We ran PET-MAD-S 1.6 (machine-learned potential) on intermetallic RuCu8 (space group #139) (under 3 GPa pressure) and found that its wavenumber of the lowest-lying optical phonon at the Brillouin zone centre (negative if imaginary) is 137.4 cm^-1.
When TiAgNaRb2Se4 (space group #21) is calculated with r2SCAN meta-GGA, the wavenumber of the lowest-lying optical phonon at the Brillouin zone centre (negative if imaginary) is 13.39 cm^-1, the mean clamped-ion dielectric constant is 4.150 and the polarization-averaged long-wavelength refractive index is 2.037.
We ran HSE06 hybrid DFT on BaAgZn2Ga (space group Imm2) and found that its wavenumber of the lowest-lying optical phonon at the Brillouin zone centre (negative if imaginary) is 37.85 cm^-1.
When intermetallic Sc3Pd2Ni (space group #123) (-3% [110] uniaxial strain, lateral dimensions fixed) is calculated with HSE06 hybrid DFT, the wavenumber of the lowest-lying optical phonon at the Brillouin zone centre (negative if imaginary) is 76.63 cm^-1.